| formula | space group | case | functional | remark | result |
|---|---|---|---|---|---|
| scission of the Si-N bond of Si(OH)2F-NHSiH3 (a Si3N4 model cluster) by H2F3⁻ in aqueous solution | - | 1 M etchant, 3 more waters treated explicitly, associative channel, distinct from the lowest-lying path found | r²SCAN-D4/SMD//B3LYP-D4 | this method missed its lab check; ωB97M-V's Si-N barriers are far below those from measured etch rates | largest free energy barrier at 25 °C measured from the reactants or any preceding minimum 35.2 kJ/mol |
| CH2NH2(ads) → CHNH2(ads) + H(ads) on Al-terminated D023-ZrAl3(110) | - | - | rev-vdW-DF2 | not checked against measurements | energy change of the surface reaction, each species adsorbed on its own 0.87 eV |
| initially bare Si(100), with buckled dimers (p(2×2)), after adsorbing 1.7 I per nm² | - | reaction I(g) → I(surface), 1.18 nm² cell | rev-vdW-DF2//r²SCAN+rVV10 | r2SCAN+rVV10 missed its lab check on metals | mean energy change of the reaction on going from zero to this coverage -2.98 eV |
| α-Al2O3(0001) hydroxylated to 15.3 bridging OH/nm² | - | reaction O-H* + SiMeCl3 → O-SiMeCl2* + HCl (first ligand exchange), periodic cell with a 1.37 nm² cross section | r²SCAN+rVV10 | - | net change over the step in the simulation cell's out-of-plane dipole (positive outwards, initial surface to final surface, any gas-phase product removed) -0.35 e Å |
| mixed H/Br-terminated Ge(110), made from the one-H-per-top-Ge-atom surface by replacing 8.8 H per nm² with Br | - | reaction H(surface) + 1/2 Br2(g) → Br(surface) + 1/2 H2(g), lateral cell area of 1.36 nm² | rev-vdW-DF2//r²SCAN+rVV10 | r2SCAN+rVV10 missed its lab check on metals; a rebuilt layer, which a real surface needn't reach | mean energy change of the reaction on going from zero to this coverage -1.09 eV |
| vanadium disilicide | P6_222 | freestanding 1.05-nm-thick (0001)-oriented thin film, 5-layer slab at 300 K, current in the [10-10] direction | PBEsol on rescaled r²SCAN geometries | not checked against measurements | ballistic Landauer conductance per unit width at μ − E_F = -0.2 eV 5.77 G₀/nm; ballistic Landauer conductance per unit width at μ − E_F = -0.1 eV 5.67 G₀/nm; ballistic Landauer conductance per unit width at μ − E_F = +0.1 eV 5.37 G₀/nm; ballistic Landauer conductance per unit width at μ − E_F = +0.2 eV 5.10 G₀/nm |
| manganese substituted on a Si site at the CSL interface between C54-type TiSi2(001) and Ru(0001) | - | area per solute atom 0.79 nm², surface unit cell ratio 1:3, rotation angle 29.9°, Ru strain 2% and 1.4%, axis convention a < b < c | RPBE | not checked against measurements; an idealized interface, with no sites tried inside the Ru | ΔE_seg for the lowest-energy segregation site, bulk TiSi2 substitutional reference (negative = attractive) -0.72 eV |
| aqueous cleavage of the Si-O bond of Si(C(CH3)3)(CH3)2-OSiH3 (a cluster model of a silylated oxide or low-k film) by OH⁻ | - | 3 extra explicit H2O, [etchant] = 1 M, associative pathway | ωB97M-V/SMD//B3LYP-D4 | this method missed its lab check | complexation free energy at 25 °C (reactant complex minus separated reactants) 32.2 kJ/mol; first transition-state free energy referenced to the reactants at infinite separation (silicon–oxygen bond formation, 25 °C) 86.0 kJ/mol; free energy of the adduct intermediate relative to the isolated reactants at 25 °C 78.2 kJ/mol; ΔG_TS2 relative to the free reactants (Si-O breaking, T = 25 °C) 86.5 kJ/mol; Gibbs free energy change from the separated reactants to the product complex at 25 °C 4.6 kJ/mol |
| the gas-phase reaction CoCp(CO) + SiH3NHSiH3 → CoH(N(SiH3)2)Cp(CO) | - | second reactant: a molecular model of an imide bridge; surface modeled: silicon nitride | transition-state theory with Eckart tunneling on ωB97M-V//ωB97X-D3(BJ) | not checked against measurements; needs a change of spin, so may be far slower; another path, which needs no crossing of spins, may set the rate | log10 of the high-pressure-limit rate constant (cm³ molecule⁻¹ s⁻¹) for the singlet pathway at 300 °C -24.0 |
| reaction CH2C(C)CH2* → CH2C(C)CH* + H* on Al-terminated RuAl(100) precovered with 1.9 tmm per nm² | - | 1.07 nm² cell, tmm: trimethylenemethane | rev-vdW-DF2 | this method missed its lab check on clean surfaces' barriers | reverse reaction barrier with respect to separately adsorbed products 0.50 eV |
| cubic yttrium(III) oxide | Ia-3 | Hf incorporated on the Y sublattice next to N incorporated on the O sublattice, charge -1, spin 1/2, on the Y site with 6 O at a mean 2.28 Å, about C1 symmetry, nucleus: Y with 6 O at 2.28 to 2.36 Å, with the most spin | DD-PBE0 on HSE06 geometries | - | ∫(ρ↑ − ρ↓) dV over the atom's Voronoi cell 0.174 electrons |
| (111) superlattice composed of the perovskites BaTiO3 and BaZrO3 | - | 1 and 1 cation planes in turn, stress-free, space group Fm-3m, pseudocubic axes a ≤ b ≤ c | DFT (LDA) | the same calculation in PBEsol on the r2SCAN+rVV10 structure missed its lab check | clamped-ion permittivity ε_∞,a 5.66; high-frequency dielectric constant along b 5.66; ε_∞ (E ∥ c) 5.66 |
| thermal ALD of MoSi2 on Mo/Si-terminated tetragonal MoSi2(110) from MoCl4, then Si3H8 | - | doses: 10 Pa for 2 s then 100 Pa for 10 s, with 5 s purges | a mean-field microkinetic model on rev-vdW-DF2 (worse than guessing on published processes) | this model missed its lab check; self-limited growth | net number of Mo atoms deposited per unit area per cycle at 200 °C 0.74 atoms/nm²; net number of Si atoms deposited per unit area per cycle at 200 °C 1.5 atoms/nm² |
| splitting of adsorbed Si2H6 into adsorbed SiH3SiH2 and one hydrogen adatom on Si-terminated NbSi2(10-12) with silicon predeposited at an areal density of 13.7 atoms/nm² | - | simulation cell of 1.53 nm² in the surface plane | harmonic transition-state theory on r²SCAN+rVV10//rev-vdW-DF2 | the same calculation in rev-vdW-DF2 missed its lab check on clean surfaces' barriers; the layer has a lower arrangement that the search missed | log10(k_f/s⁻¹) at 200 °C 6.1; log10(k_f/s⁻¹) at 300 °C 7.1; log10(k_f/s⁻¹) at 400 °C 7.7; log10 of the reverse rate coefficient in s⁻¹ per surface site at 300 °C, for unit coverages of the reacting species -1.9; log10 of the reactive sticking coefficient at 300 °C -4.6 |
| beta-silicon carbide | - | Ti incorporated on the C sublattice, spin-1/2 defects of charge +1 at 1×10²⁰ cm⁻³, off-site Ti in a vacancy-interstitial-type geometry, free-carrier scattering omitted | r²SCAN + T-matrix and Boltzmann transport | this method missed its lab check on dopants that give free carriers; the defect's scattering is probably a little low; leaves out scattering by the defect's spin or reorientation | mean phonon relaxation rate due to defect scattering at 2 THz 0.56 ns⁻¹; mean phonon relaxation rate due to defect scattering at 3 THz 4.0 ns⁻¹; mean phonon relaxation rate due to defect scattering at 4 THz 28 ns⁻¹; mean phonon relaxation rate due to defect scattering at 6 THz 260 ns⁻¹; mean phonon relaxation rate due to defect scattering at 8 THz 250 ns⁻¹; mean phonon relaxation rate due to defect scattering at 12 THz 180 ns⁻¹ |
| GaN(10-10) with one NH2 adsorbed at each top-layer Ga site and one H at each top-layer N site | - | O atom (in CO; bonded to C; accepting an H bond from N) of reacted CO (turned into CH2NO (with NH2 from the slab, on Ga)), coverage 1.01 × 10¹⁴ cm⁻² | PBEsol ΔSCF on r²SCAN+rVV10 geometries | not checked against measurements; other products may be lower | O 1s binding energy shift relative to O bonded to C in gas-phase CO -7.32 eV |
| amorphous InGaZnO4 with 6.9 OH per nm² | - | band of the wag of CH2 bonded to C and N (mixed with the umbrella of CH3 bonded to C; 2 modes per cell) at the reacting site before the step O-SiH2(NEt2)* + H2O → O-SiH2(OH)* + HNEt2 (earlier: SiH2(NEt2)2 binds at O-H and loses NEt2 as HNEt2), 1.2 nm² cell | DFT-PBEsol | such values missed their lab check in r2SCAN+rVV10; one small patch, and a learned potential made the glass | ω_harm (intensity-weighted mean) 1341 cm^-1 |
| HfN | Fm-3m | in tension along [110], other stresses relaxed | DFT (r2SCAN) | not checked against measurements; in r2SCAN an instability sets in before the peak | nominal tensile strain at the stress maximum 35 % |
| near-interfacial V_O defect with one H atom added, a-Al2O3 on a-InGaZn4O7 | - | z = 0.4 Å into amorphous Al2O3, with z = 0 at interface 2 | DFT (r2SCAN) | one site in one model; the defect moves or rebonds away from this site; a lower state of another sort isn't counted; an unsure charge correction; a lower structure may be missing; the passivant doesn't stay bonded at the defect; includes a wider rearrangement of the stack; not checked against measurements | ΔE of the passivation reaction with H2 molecules as reference, E_F = midgap of a-InGaZn4O7 (ΔE < 0 exothermic) -0.90 eV |
| bare (110)-oriented tantalum surface | - | ordered monolayer of the thiol C12H23F3S (R-SH → RS* + ½ H2, R = 12,12,12-trifluorododecyl), molecular coverage 3.72 nm⁻², 2 per periodic cell | optB88-vdW on rev-vdW-DF2 geometries | not checked against measurements; noisy by about 0.05 eV | Φ_bare 4.99 eV |
| wet-chemical oxidation of silicon by an aqueous HCl/H2O2 mixture as modeled at the Si-Si bond of the SiHF2-SiH3 cluster | - | 3 additional explicit water molecules, 1 M preassociated etchant, stepwise oxidation | ωB97M-V/C-PCM//B3LYP-D4 | this method missed its lab check | complexation free energy at 25 °C (reactant complex minus separated reactants) 26.1 kJ/mol; free energy of the adduct intermediate relative to the isolated reactants at 25 °C 55.5 kJ/mol; Gibbs energy of the second transition state relative to the separated reactants (2 Si-O bonds form, Si-Si breaks, O-O breaks and H transfer, 25 °C) 88.4 kJ/mol; Gibbs free energy change from the separated reactants to the product complex at 25 °C -540.7 kJ/mol |
| amorphous indium gallium zinc oxide with an atomic ratio of In:Ga:Zn = 1:2:1 | - | O atom (bonded to 2 Ga and 1 Zn; 3.52 Å from the defect) at interstitial H (charge +1; as a hydroxyl; nearest metals Ga at 2.3 Å, Ga at 2.4 Å, In at 2.8 Å, Ga at 2.9 Å and In at 3.0 Å) | DFT (r2SCAN) | such values missed their lab check; a learned potential made the glass; includes a lasting rearrangement of the glass | oxygen-17 quadrupolar coupling C_Q 5.70 MHz; η (EFG) 0.48 |
| TiAlN2 | I41/amd | B trapped at a vacancy of Ti | r²SCAN+rVV10 on rescaled r²SCAN geometries | not checked against measurements; the lone vacancy reconstructs, with one Al atom moved from its own site to a site of Ti | log₁₀ c_v for 50% B trapping at 100 °C (c_v in vacancies per host atom) -55.9; log₁₀ c_v for 50% B trapping at 400 °C (c_v in vacancies per host atom) -31.0; log₁₀ c_v for 50% B trapping at 800 °C (c_v in vacancies per host atom) -19.5 |
| 4-layer GaSe slab stacked AbbA BaaB AccA CaaC from bottom to top | - | anion positions in capital letters, lowest atomic plane first | rev-vdW-DF2 | not checked against measurements | energy of the valence band top measured from the vacuum level above -5.454 eV; CBM energy referenced to the top-surface vacuum level -4.413 eV |
| oxidative addition Co(CO)3(g) + CH3OH(g) → CoH(CH3O)(CO)3(g) | - | - | transition-state theory with Eckart tunneling on PBE0-D3(BJ)//ωB97X-D3(BJ) | the same calculation in ωB97M-V missed its lab check on rates; may be far slower at low pressure | log10(k_∞/cm³ molecule⁻¹ s⁻¹) at 100 °C -27.5; log10(k_∞/cm³ molecule⁻¹ s⁻¹) at 200 °C -24.6; log10(k_∞/cm³ molecule⁻¹ s⁻¹) at 300 °C -22.7; log10(k_∞/cm³ molecule⁻¹ s⁻¹) at 400 °C -21.3 |
| the gas-phase ligand exchange RuOF4 + SiH2Cl2 → RuH(O)F3 + SiHCl2F | - | - | CCSD(T)//ωB97X-D3(BJ) | not checked against measurements; a species has a lower, rearranged form | ΔH_rxn at 298 K -188.5 kJ/mol |
| H-passivated diamond(111), one H on each top C atom | - | etch step (*C)3CH + H2O(g) + H2O(g) → (*C)3C(OH) + H2(g) + H2O(g) (H2O replacing H, with a second H2O as the proton's relay), periodic slab with a lateral area of 0.88 nm² | HSE06-D3(BJ)//r²SCAN+rVV10 | its k-points omit Γ, so the gap may be too wide | calculated initial thin-slab band gap including surface states 3.79 eV; E_HOMO − E_vac of the slab before reaction -4.41 eV; slab LUMO energy vs. vacuum before the reaction step -0.63 eV; calculated band gap E_g of the thin slab after reaction (surface states included, any gas-phase product removed) 3.82 eV; highest occupied energy level of the slab relative to vacuum after the reaction step and removal of any gaseous product -4.56 eV; vacuum-aligned lowest unoccupied level of the product slab, free of gaseous products -0.74 eV |
| near-interface Si vacancy, SiO2 on relaxed (001) Si0.5Ge0.5 | - | 4.9 Å into Si0.5Ge0.5 from interface no. 2, site having 2 Ge and 2 Si atoms as bonding partners | TASK | one site in one model; a metastable level in HSE06; a nearby site is lower; a lower state of another sort isn't counted; the same calculation in HSE06 missed its lab check | Fermi level position above the Si0.5Ge0.5 VBM where the stable charge state changes between 0 and -1 0.49 eV |
| amorphous Ga-Zn oxide (Ga:Zn = 1:2) | - | H atom (of a hydroxyl; nearest O at 0.971 and 1.97 Å; its O has Zn at 1.93 Å (which has 4 O), Zn at 1.97 Å (3 O)) at interstitial H (charge -1; as a hydroxyl; nearest metals Zn at 2.4 Å, Zn at 2.5 Å, Zn at 2.6 Å, Zn at 2.6 Å and Ga at 3.2 Å) | HSE06 on r²SCAN geometries | such values missed their lab check, which had only other elements; a learned potential made the glass; metals trap two of the electrons, and in HSE06 such forms are almost never as stable as charge +1; includes a lasting rearrangement of the glass | ²H C_Q 0.277 MHz; η (EFG) 0.03 |
| H2(a) → 2 H(a) over Ir(111) predosed with Cl to 7.8 atoms/nm² | - | simulation cell of 1.03 nm² in the surface plane | harmonic transition-state theory on optB88-vdW//rev-vdW-DF2 | the same calculation in rev-vdW-DF2 missed its lab check on clean surfaces' barriers; the search may have missed a lower arrangement of the layer; no saddle was found on the path | log10(k_f/s⁻¹) at 200 °C 11.4; log10(k_f/s⁻¹) at 300 °C 11.8; log10(k_f/s⁻¹) at 400 °C 12.0; log10 of the reverse rate coefficient in s⁻¹ per surface site at 300 °C, for unit coverages of the reacting species 10.4; log10(s_r) at 300 °C, with s_r the reactive sticking coefficient without blocking by the layer -2.5 |
| hydroxyl-covered β-Ga2O3(010) slab with 5.8 terminal and 5.8 bridging OH per nm² of surface | - | surface O atom (bonded to H and Ga, and to Si of the adsorbate; donating an H bond to O; 0.2 Å above the adsorbate-free surface's top heavy atom) beside the adsorbed product of the step O-H* + Si2Cl6 → O-Si(SiCl3)Cl2* + HCl (SiCl3 = trichlorosilyl), coverage 0.73 × 10¹⁴ cm⁻² | PBEsol ΔSCF on r²SCAN+rVV10 geometries | its lab check passed, but had no case like this; the product may have lower forms | O 1s BE (vs. E_vac of the adsorbate-free surface, one-point calibration to experiment) 537.16 eV; O 1s core-level shift with respect to the substrate line 1.39 eV |
| ordered Hf0.5Zr0.5O2 | Pc | Ga incorporated on the Hf sublattice next to Ta incorporated on the Hf sublattice, polar orthorhombic phase, Hf and Zr in alternate (001) planes, charge +1, spin 1/2, about C1 symmetry, nucleus: Ta with 7 O at 1.92 to 2.27 Å, part of the defect, 4.22 Å from the atom with the most spin | PBEsol on HSE06 geometries | transition-metal guests' couplings missed their lab check; a lower, rearranged state exists; the PAW potential made test molecules' isotropic parts too large; the isotropic part lacks core polarization | isotropic hyperfine coupling constant of ¹⁸¹Ta 0.10 MHz |